At the GGA-PBEsol level, the (001) surface of BaNiGa2 (Cmcm) (10.6 Å film) shows an average DOS within approximately ±0.2 eV of the Fermi level of 0.728 states/eV per atom.
At the GGA-PBEsol level, the TiAl(001) surface (I4_1/amd) (13.1 Å film) shows an average DOS within approximately ±0.2 eV of the Fermi level of 0.823 states/eV per atom.
At the WC level, the La2BiTe(001) surface (I4_1/amd) (9.7 Å film) (remark: doubtful) shows an average DOS within approximately ±0.2 eV of the Fermi level of 0.405 states/eV per atom.
At the GGA-PBEsol level, a thin (001)-oriented layer of Nb2VC2 (about 11 Å thick (on the ordered crystal's own axes)) shows an average DOS within approximately ±0.2 eV of the Fermi level of 0.672 states/eV per atom.
According to GGA-PBEsol, Zr4GeC2S (P-6m2) has an average DOS within approximately ±0.2 eV of the Fermi level of 0.340 states/eV per atom, a Hill-averaged shear modulus GH of 109.5 GPa, an isotropic Young's modulus in the Voigt–Reuss–Hill (VRH) scheme of 269.5 GPa, a C11 of 291.1 GPa, a C12 of 93.26 GPa and a C13 of 107.4 GPa.
According to WC, TiNb2Ru3 (P4/mmm) has an average DOS within approximately ±0.2 eV of the Fermi level of 0.994 states/eV per atom.
At the r2SCAN+D3(BJ) level, the (110) surface of Y5PtTe4 (I4/mmm) (11.9 Å film) shows an average DOS within approximately ±0.2 eV of the Fermi level of 0.567 states/eV per atom.
At the GGA-PBEsol level, the (100) surface of Ta2Si (Pnma) (16.8 Å film) shows an average DOS within approximately ±0.2 eV of the Fermi level of 0.554 states/eV per atom.
At the OFR2 level, Co3Al (P-6m2) shows an average DOS within approximately ±0.2 eV of the Fermi level of 0.732 states/eV per atom, a mean Fermi speed of 3.014 10⁵ m/s, a spin polarization near EF of -43.42 % and a largest single-site spin moment (m_max) of 1.714 Bohr magnetons.
At the r2SCAN meta-GGA level, the PdAg8(110) surface (I4/mmm) (12.1 Å film) shows an average DOS within approximately ±0.2 eV of the Fermi level of 0.229 states/eV per atom.
According to HSE06 hybrid DFT, the Rh3Cu(11-20) surface (R-3m) (5.3 Å film) has an average DOS within approximately ±0.2 eV of the Fermi level of 0.900 states/eV per atom.
At the r2SCAN meta-GGA level, the TiTa2Ru4Al(11-20) surface (R-3m) (6.5 Å film) shows an average DOS within approximately ±0.2 eV of the Fermi level of 0.721 states/eV per atom.
According to r2SCAN meta-GGA, a (100) film of Sc6CN2 (about 14 Å thick (on the ordered crystal's own axes), with Al for the outermost Sc) has an average DOS within approximately ±0.2 eV of the Fermi level of 0.448 states/eV per atom.
At the GGA-PBEsol level, the RhAu3Cu4(100) surface (C2/m) (4.0 Å film) shows an average DOS within approximately ±0.2 eV of the Fermi level of 0.682 states/eV per atom.
According to HISS, AgIn4 (I4/m) has an average DOS within approximately ±0.2 eV of the Fermi level of 0.376 states/eV per atom.
According to HSE06 hybrid DFT, the Ti3MoPt(001) surface (Cmcm) (4.4 Å film) has an average DOS within approximately ±0.2 eV of the Fermi level of 0.683 states/eV per atom.
According to vdW-DF-cx, Sc5IrNi4 (P4/mmm) has an average DOS within approximately ±0.2 eV of the Fermi level of 0.613 states/eV per atom.
At the DFT-LDA level, NiI3 (R-3) (remark: doubtful: the cells may differ in a second way, such as a distortion that only some of them made, so their differences needn't come from the stated change) shows an average DOS within approximately ±0.2 eV of the Fermi level of 1.012 states/eV per atom.
At the rev-vdW-DF2 level, the SrAg2GeSi(100) surface (I4mm) (8.7 Å film) shows an average DOS within approximately ±0.2 eV of the Fermi level of 0.350 states/eV per atom.
At the r2SCAN+rVV10 level, Au2Sn3 (P63/mmc) shows an average DOS within approximately ±0.2 eV of the Fermi level of 0.415 states/eV per atom.
At the TASK level, MnAl4 (I4/m) shows an average DOS within approximately ±0.2 eV of the Fermi level of 0.465 states/eV per atom, a spin polarization near EF of -25.27 % and a largest single-site spin moment (m_max) of 3.038 Bohr magnetons.
At the BEEF-vdW level, the La2AgCu(110) surface (Pmc2_1) (3.7 Å film) shows an average DOS within approximately ±0.2 eV of the Fermi level of 1.755 states/eV per atom.
According to optB88-vdW, the RuRh5Al6(001) surface (Immm) (6.3 Å film) (remark: doubtful) has an average DOS within approximately ±0.2 eV of the Fermi level of 0.448 states/eV per atom.
According to r2SCAN meta-GGA, the Mg3PtPd2Ga3(10-10) surface (P-62m) (6.0 Å film) (remark: doubtful) has an average DOS within approximately ±0.2 eV of the Fermi level of 0.288 states/eV per atom.